CoMnNi6 (space group P4/mmm), +1.6% biaxial strain in the (001) plane, other dimensions held; optB88-vdW (remark: doubtful: it includes the strain energy of another functional's geometry); energy relative to the unstrained structure: -9.781 meV atom⁻¹